compound & symmetry & case & functional & total energy per atom referenced to zero strain [meV/atom] & mean biaxial stress (tension positive) [GPa] \\
\hline
ZrSi$_2$O$_6$ & C222, orthorhombic & +4.5% equibiaxial strain in (010), other strain components zero & rigid-ion Morse (force field) & 49.03 & 9.177 \\
ordered Sc$_{0.5}$In$_{0.5}$N & P3m1, trigonal & -3% equibiaxial strain in (0001), other strain components zero & DFT-PBE & 29.60 & -10.96 \\